DFT results

## MgCd2Hg2Se5 (space group C2/m, monoclinic)
DFT-r2SCAN results
DOS within ~0.2 eV of E_F: 0.295 states/eV per atom